Simulation summary

| Crystal | System | Functional | Remark | Result |
|---|---|---|---|---|
| the gas-phase abstraction InF3 + CH3 → InF2 + CH3F | - | transition-state theory with Eckart tunneling on PBE0-D3(BJ)//ωB97X-D3(BJ) | - | log10 of the rate constant in cm³ molecule⁻¹ s⁻¹ (100 °C, high-pressure limit) -17.9; log10 of the rate constant in cm³ molecule⁻¹ s⁻¹ (200 °C, high-pressure limit) -16.6; log10 of the rate constant in cm³ molecule⁻¹ s⁻¹ (300 °C, high-pressure limit) -15.8; log10 of the rate constant in cm³ molecule⁻¹ s⁻¹ (400 °C, high-pressure limit) -15.1 |
| gas-phase reaction MoOCl4 + cyclo[OSiH2OSiH2OSiH2] → MoO(OSiH2OSiH2OSiH2Cl)Cl3 | second reactant: a molecular model of a siloxane ring of three Si; surface modeled: silica | transition-state theory with Eckart tunneling on r2SCAN-D4//ωB97X-D3(BJ) | not checked against measurements | log10 of the rate constant in cm³ molecule⁻¹ s⁻¹ (100 °C, high-pressure limit) -25.3; log10 of the rate constant in cm³ molecule⁻¹ s⁻¹ (200 °C, high-pressure limit) -23.1; log10 of the rate constant in cm³ molecule⁻¹ s⁻¹ (300 °C, high-pressure limit) -21.7; log10 of the rate constant in cm³ molecule⁻¹ s⁻¹ (400 °C, high-pressure limit) -20.6 |
| gas-phase oxidative addition Rh(hfac)(CO)2 + SiH4 → RhH(SiH3)(hfac)(CO)2 | hfac: hexafluoroacetylacetonate | transition-state theory with Eckart tunneling on PBE0-D3(BJ)//ωB97X-D3(BJ) | the same calculation in ωB97M-V missed its lab check on rates; may be far slower at low pressure | log10 of the rate constant in cm³ molecule⁻¹ s⁻¹ (100 °C, high-pressure limit) -19.7; log10 of the rate constant in cm³ molecule⁻¹ s⁻¹ (200 °C, high-pressure limit) -18.3; log10 of the rate constant in cm³ molecule⁻¹ s⁻¹ (300 °C, high-pressure limit) -17.3; log10 of the rate constant in cm³ molecule⁻¹ s⁻¹ (400 °C, high-pressure limit) -16.6 |
| gas-phase oxidative addition RhCp + Si2H6 → Rh(SiH3)2Cp | - | transition-state theory with Eckart tunneling on r2SCAN-D4//ωB97X-D3(BJ) | the same calculation in ωB97M-V missed its lab check on rates; in ωB97M-V at 300 °C it's limited by collisions, so only an upper bound; needs a change of spin, so may be far slower; overstated, as the saddle lies below the reactants; may be far slower at low pressure; a path in another spin may be far faster | log10 of the rate constant in cm³ molecule⁻¹ s⁻¹ (100 °C, triplet path, high-pressure limit) -9.5; log10 of the rate constant in cm³ molecule⁻¹ s⁻¹ (200 °C, triplet path, high-pressure limit) -9.4; log10 of the rate constant in cm³ molecule⁻¹ s⁻¹ (300 °C, triplet path, high-pressure limit) -9.4; log10 of the rate constant in cm³ molecule⁻¹ s⁻¹ (400 °C, triplet path, high-pressure limit) -9.4 |
| gas-phase reaction HfCp2Cl2 + C6H5OH → Hf(OC6H5)CpCl2 + CpH | second reactant: a molecular model of a phenolic hydroxyl; surface modeled: an oxidised carbon mask, or a resist | transition-state theory with Eckart tunneling on ωB97M-V//ωB97X-D3(BJ) | not checked against measurements; part of the path wasn't followed, so the barrier may be higher | log10 of the rate constant in cm³ molecule⁻¹ s⁻¹ (100 °C, high-pressure limit) -25.1; log10 of the rate constant in cm³ molecule⁻¹ s⁻¹ (200 °C, high-pressure limit) -23.3; log10 of the rate constant in cm³ molecule⁻¹ s⁻¹ (300 °C, high-pressure limit) -22.1; log10 of the rate constant in cm³ molecule⁻¹ s⁻¹ (400 °C, high-pressure limit) -21.2 |
| gas-phase abstraction Ir(EtCp)(cod) + H → Ir(cyclo[CH2CH2CHCHCH2CHCHCH])(EtCp) + H2 | cod: 1,5-cyclooctadiene | transition-state theory with Eckart tunneling on r2SCAN-D4//ωB97X-D3(BJ) | not checked against measurements | log10 of the rate constant in cm³ molecule⁻¹ s⁻¹ (100 °C, high-pressure limit) -9.1; log10 of the rate constant in cm³ molecule⁻¹ s⁻¹ (200 °C, high-pressure limit) -9.4; log10 of the rate constant in cm³ molecule⁻¹ s⁻¹ (300 °C, high-pressure limit) -9.5; log10 of the rate constant in cm³ molecule⁻¹ s⁻¹ (400 °C, high-pressure limit) -9.6 |
| gas-phase reaction of Ru(CO)$_4$ with H$_2$O giving the oxidative-addition product RuH(OH)(CO)$_4$ | - | transition-state theory with Eckart tunneling on PBE0-D3(BJ)//ωB97X-D3(BJ) | the same calculation in ωB97M-V missed its lab check on rates; may be far slower at low pressure | log10 of the rate constant in cm³ molecule⁻¹ s⁻¹ (100 °C, high-pressure limit) -25.1; log10 of the rate constant in cm³ molecule⁻¹ s⁻¹ (200 °C, high-pressure limit) -22.7; log10 of the rate constant in cm³ molecule⁻¹ s⁻¹ (300 °C, high-pressure limit) -21.0; log10 of the rate constant in cm³ molecule⁻¹ s⁻¹ (400 °C, high-pressure limit) -19.8 |
| the gas-phase oxidative addition Pt(PF3)3 + H2 → PtH2(PF3)3 | - | transition-state theory with Eckart tunneling on r2SCAN-D4//ωB97X-D3(BJ) | the same calculation in ωB97M-V missed its lab check on rates; part of the path wasn't followed, so the barrier may be higher; may be far slower at low pressure | log10 of the rate constant in cm³ molecule⁻¹ s⁻¹ (100 °C, high-pressure limit) -13.6; log10 of the rate constant in cm³ molecule⁻¹ s⁻¹ (200 °C, high-pressure limit) -13.1; log10 of the rate constant in cm³ molecule⁻¹ s⁻¹ (300 °C, high-pressure limit) -12.8; log10 of the rate constant in cm³ molecule⁻¹ s⁻¹ (400 °C, high-pressure limit) -12.5 |
| abstraction ZrCl$_4$(g) + H(g) → ZrCl$_3$(g) + HCl(g) | - | transition-state theory with Eckart tunneling on r2SCAN-D4//ωB97X-D3(BJ) | not checked against measurements | log10 of the rate constant in cm³ molecule⁻¹ s⁻¹ (100 °C, high-pressure limit) -15.8; log10 of the rate constant in cm³ molecule⁻¹ s⁻¹ (200 °C, high-pressure limit) -14.5; log10 of the rate constant in cm³ molecule⁻¹ s⁻¹ (300 °C, high-pressure limit) -13.6; log10 of the rate constant in cm³ molecule⁻¹ s⁻¹ (400 °C, high-pressure limit) -13.0 |
| gas-phase reaction Hf(MeCp)2(CH3)2 + cyclo[OSiH2OSiH2OSiH2] → Hf(OSiH2OSiH2OSiH2CH3)(MeCp)2(CH3) | second reactant: a molecular model of a siloxane ring of three Si; surface modeled: silica | transition-state theory with Eckart tunneling on PW6B95-D3(BJ)//ωB97X-D3(BJ) | not checked against measurements | log10 of the rate constant in cm³ molecule⁻¹ s⁻¹ (100 °C, high-pressure limit) -24.8; log10 of the rate constant in cm³ molecule⁻¹ s⁻¹ (200 °C, high-pressure limit) -23.2; log10 of the rate constant in cm³ molecule⁻¹ s⁻¹ (300 °C, high-pressure limit) -22.2; log10 of the rate constant in cm³ molecule⁻¹ s⁻¹ (400 °C, high-pressure limit) -21.4 |
| gas-phase oxidative addition Ir(acac)(cod) + HI → IrH(acac)(cod)I | acac: acetylacetonate, cod: 1,5-cyclooctadiene | transition-state theory with Eckart tunneling on PBE0-D3(BJ)//ωB97X-D3(BJ) | the same calculation in ωB97M-V missed its lab check on rates; overstated, as the saddle lies below the reactants; may be far slower at low pressure | log10 of the rate constant in cm³ molecule⁻¹ s⁻¹ (100 °C, high-pressure limit) -10.7; log10 of the rate constant in cm³ molecule⁻¹ s⁻¹ (200 °C, high-pressure limit) -11.5; log10 of the rate constant in cm³ molecule⁻¹ s⁻¹ (300 °C, high-pressure limit) -12.0; log10 of the rate constant in cm³ molecule⁻¹ s⁻¹ (400 °C, high-pressure limit) -12.3 |
| gas-phase reaction HN(CH3)2 + Si(OCH3)(OSiH3)3 → Si(OH)(OSiH3)3 + N(CH3)3 | second reactant: a molecular model of a methoxy group; surface modeled: silica | transition-state theory with Eckart tunneling on PBE0-D3(BJ)//ωB97X-D3(BJ) | not checked against measurements | log10 of the rate constant in cm³ molecule⁻¹ s⁻¹ (100 °C, high-pressure limit) -50.3; log10 of the rate constant in cm³ molecule⁻¹ s⁻¹ (200 °C, high-pressure limit) -42.9; log10 of the rate constant in cm³ molecule⁻¹ s⁻¹ (300 °C, high-pressure limit) -38.0; log10 of the rate constant in cm³ molecule⁻¹ s⁻¹ (400 °C, high-pressure limit) -34.6 |
| metathesis reaction AlF$_3$ + SiH$_2$Cl$_2$ → AlHF$_2$ + SiHCl$_2$F in the gas phase | - | transition-state theory with Eckart tunneling on r2SCAN-D4//ωB97X-D3(BJ) | not checked against measurements | log10 of the rate constant in cm³ molecule⁻¹ s⁻¹ (100 °C, high-pressure limit) -17.7; log10 of the rate constant in cm³ molecule⁻¹ s⁻¹ (200 °C, high-pressure limit) -17.0; log10 of the rate constant in cm³ molecule⁻¹ s⁻¹ (300 °C, high-pressure limit) -16.5; log10 of the rate constant in cm³ molecule⁻¹ s⁻¹ (400 °C, high-pressure limit) -16.2 |
| gas-phase protolysis Al(CH3CH(CH3)O)(CH3)2 + HCOOH → Al(CH3CH(CH3)O)(HCOO)(CH3) + CH4 | - | transition-state theory with Eckart tunneling on PBE0-D3(BJ)//ωB97X-D3(BJ) | the same calculation in ωB97M-V missed its lab check on rates; overstated, as the saddle lies below the reactants | log10 of the rate constant in cm³ molecule⁻¹ s⁻¹ (100 °C, high-pressure limit) -9.4; log10 of the rate constant in cm³ molecule⁻¹ s⁻¹ (200 °C, high-pressure limit) -9.4; log10 of the rate constant in cm³ molecule⁻¹ s⁻¹ (300 °C, high-pressure limit) -9.9; log10 of the rate constant in cm³ molecule⁻¹ s⁻¹ (400 °C, high-pressure limit) -10.7 |
| gas-phase reaction MoCl5 + Si(OCH3)(OSiH3)3 → Mo(OSi(OSiH3)3)Cl4 + CH3Cl | second reactant: a molecular model of a methoxy group; surface modeled: silica | transition-state theory with Eckart tunneling on r2SCAN-D4//ωB97X-D3(BJ) | not checked against measurements | log10 of the rate constant in cm³ molecule⁻¹ s⁻¹ (100 °C, high-pressure limit) -36.6; log10 of the rate constant in cm³ molecule⁻¹ s⁻¹ (200 °C, high-pressure limit) -32.4; log10 of the rate constant in cm³ molecule⁻¹ s⁻¹ (300 °C, high-pressure limit) -29.7; log10 of the rate constant in cm³ molecule⁻¹ s⁻¹ (400 °C, high-pressure limit) -27.7 |
| the gas-phase reaction MoH2Cp2 + Si(NH2)4 → MoH(NH2)Cp2 + SiH(NH2)3 | second reactant: a molecular model of an amino group; surface modeled: silicon nitride | transition-state theory with Eckart tunneling on r2SCAN-D4//ωB97X-D3(BJ) | not checked against measurements | log10 of the rate constant in cm³ molecule⁻¹ s⁻¹ (100 °C, high-pressure limit) -45.4; log10 of the rate constant in cm³ molecule⁻¹ s⁻¹ (200 °C, high-pressure limit) -39.2; log10 of the rate constant in cm³ molecule⁻¹ s⁻¹ (300 °C, high-pressure limit) -35.1; log10 of the rate constant in cm³ molecule⁻¹ s⁻¹ (400 °C, high-pressure limit) -32.2 |
| vapor-phase ligand metathesis of RhCl3 with Al(C2H5)3 giving Rh(C2H5)Cl2 and Al(C2H5)2Cl | - | transition-state theory with Eckart tunneling on PBE0-D3(BJ)//ωB97X-D3(BJ) | not checked against measurements; in ωB97M-V at 300 °C it's limited by collisions, so only an upper bound; a ground state's spin is unsure; overstated, as the saddle lies below the reactants; the pair may be trapped as a complex | log10 of the rate constant in cm³ molecule⁻¹ s⁻¹ (100 °C, high-pressure limit) -9.6; log10 of the rate constant in cm³ molecule⁻¹ s⁻¹ (200 °C, high-pressure limit) -9.5; log10 of the rate constant in cm³ molecule⁻¹ s⁻¹ (300 °C, high-pressure limit) -9.5; log10 of the rate constant in cm³ molecule⁻¹ s⁻¹ (400 °C, high-pressure limit) -9.5 |
| metathesis reaction Zn(C$_2$H$_5$)$_2$ + Si$_2$H$_6$ → ZnH(C$_2$H$_5$) + CH$_3$CH$_2$SiH$_2$SiH$_3$ in the gas phase | - | transition-state theory with Eckart tunneling on CCSD(T)//ωB97X-D3(BJ) | not checked against measurements; its basis overbinds saddles with such heavy atoms, so the barrier is probably too low | log10 of the rate constant in cm³ molecule⁻¹ s⁻¹ (100 °C, high-pressure limit) -32.5; log10 of the rate constant in cm³ molecule⁻¹ s⁻¹ (200 °C, high-pressure limit) -28.9; log10 of the rate constant in cm³ molecule⁻¹ s⁻¹ (300 °C, high-pressure limit) -26.4; log10 of the rate constant in cm³ molecule⁻¹ s⁻¹ (400 °C, high-pressure limit) -24.7 |
| gas-phase ligand exchange Cu(dmap)2 + Si2H6 → CuH(dmap) + CH3N(CH3)CH2CH(CH3)OSiH2SiH3 | dmap: 1-dimethylamino-2-propoxide | transition-state theory with Eckart tunneling on ωB97M-V//ωB97X-D3(BJ) | not checked against measurements | log10 of the rate constant in cm³ molecule⁻¹ s⁻¹ (100 °C, high-pressure limit) -17.9; log10 of the rate constant in cm³ molecule⁻¹ s⁻¹ (200 °C, high-pressure limit) -17.3; log10 of the rate constant in cm³ molecule⁻¹ s⁻¹ (300 °C, high-pressure limit) -16.9; log10 of the rate constant in cm³ molecule⁻¹ s⁻¹ (400 °C, high-pressure limit) -16.6 |
| metathesis reaction Rh(CH$_2$CHCH$_2$)(CO)$_2$ + Si$_2$H$_6$ → RhH(CO)$_2$ + CH$_2$CHCH$_2$SiH$_2$SiH$_3$ in the gas phase | - | transition-state theory with Eckart tunneling on PBE0-D3(BJ)//ωB97X-D3(BJ) | not checked against measurements; a lower saddle may exist | log10 of the rate constant in cm³ molecule⁻¹ s⁻¹ (100 °C, high-pressure limit) -23.3; log10 of the rate constant in cm³ molecule⁻¹ s⁻¹ (200 °C, high-pressure limit) -20.4; log10 of the rate constant in cm³ molecule⁻¹ s⁻¹ (300 °C, high-pressure limit) -19.3; log10 of the rate constant in cm³ molecule⁻¹ s⁻¹ (400 °C, high-pressure limit) -18.6 |
| gas-phase conversion of Ru(dmbd)(CO)$_2$ into Ru(C$_2$H$_5$)(dmbd)I(CO)$_2$ through oxidative addition of CH$_3$CH$_2$I | dmbd: 2,3-dimethylbutadiene | transition-state theory with Eckart tunneling on PW6B95-D3(BJ)//ωB97X-D3(BJ) | the same calculation in ωB97M-V missed its lab check on rates; may be far slower at low pressure; backside and radical paths weren't searched | log10 of the rate constant in cm³ molecule⁻¹ s⁻¹ (100 °C, high-pressure limit) -22.8; log10 of the rate constant in cm³ molecule⁻¹ s⁻¹ (200 °C, high-pressure limit) -21.4; log10 of the rate constant in cm³ molecule⁻¹ s⁻¹ (300 °C, high-pressure limit) -20.4; log10 of the rate constant in cm³ molecule⁻¹ s⁻¹ (400 °C, high-pressure limit) -19.7 |
| gas-phase reaction C6H5NH2 + Si(CH3)(OSiH3)3 → CH4 + Si(OSiH3)3(NHC6H5) | second reactant: a molecular model of a methyl; surface modeled: a low-k organosilicate | transition-state theory with Eckart tunneling on r2SCAN-D4//ωB97X-D3(BJ) | not checked against measurements | log10 of the rate constant in cm³ molecule⁻¹ s⁻¹ (100 °C, high-pressure limit) -43.2; log10 of the rate constant in cm³ molecule⁻¹ s⁻¹ (200 °C, high-pressure limit) -37.8; log10 of the rate constant in cm³ molecule⁻¹ s⁻¹ (300 °C, high-pressure limit) -34.1; log10 of the rate constant in cm³ molecule⁻¹ s⁻¹ (400 °C, high-pressure limit) -31.5 |
| the gas-phase abstraction BCl3 + SiCl3 → BCl2 + SiCl4 | - | transition-state theory with Eckart tunneling on PW6B95-D3(BJ)//ωB97X-D3(BJ) | - | log10 of the rate constant in cm³ molecule⁻¹ s⁻¹ (100 °C, high-pressure limit) -23.0; log10 of the rate constant in cm³ molecule⁻¹ s⁻¹ (200 °C, high-pressure limit) -21.2; log10 of the rate constant in cm³ molecule⁻¹ s⁻¹ (300 °C, high-pressure limit) -20.1; log10 of the rate constant in cm³ molecule⁻¹ s⁻¹ (400 °C, high-pressure limit) -19.2 |
| gas-phase formation of SiHCl$_3$ and H$_2$ from SiH$_2$Cl$_2$ and HCl by protonolysis | - | transition-state theory with Eckart tunneling on CCSD(T)//ωB97X-D3(BJ) | the same calculation in ωB97M-V missed its lab check on rates | log10 of the rate constant in cm³ molecule⁻¹ s⁻¹ (100 °C, high-pressure limit) -36.0; log10 of the rate constant in cm³ molecule⁻¹ s⁻¹ (200 °C, high-pressure limit) -31.0; log10 of the rate constant in cm³ molecule⁻¹ s⁻¹ (300 °C, high-pressure limit) -27.8; log10 of the rate constant in cm³ molecule⁻¹ s⁻¹ (400 °C, high-pressure limit) -25.5 |